DFT results

According to PBEsol ΔSCF on r²SCAN geometries, a Be–P defect pair (Be(Si)–P(C)) in 4H-carborundum (4H polytype, charge -1, on the Si site with 4 C at 1.89 to 1.90 Å and the C site with 4 Si at 1.89 Å, atom: Be with 3 C at 1.85 to 1.86 Å and 1 P at 2.05 Å, part of the defect) (remark: such values missed their lab check, which had only other elements) has a Be 1s core-level shift with respect to Be_Si in the -2 charge state of 0.21 eV.